First-principles data

Formula, Space group, Case, Method, Result
tetragonal Ti3Cu4, I4/mmm, "cadmium incorporated on the titanium sublattice (10-fold site), on 1 of 15 sublattice sites", r²SCAN+rVV10, electronic DOS in a window of about ±0.4 eV centered on the Fermi energy 0.492 states/eV per atom; spin polarization near the Fermi level 1.11 %; total magnetic moment per cell 0.916 Bohr magnetons; maximum local spin moment 0.192 Bohr magnetons
tetragonal Co2AlSi (110), P4/mmm, slab thickness = 7.6 Å, r2SCAN, vacuum work function 5.00 eV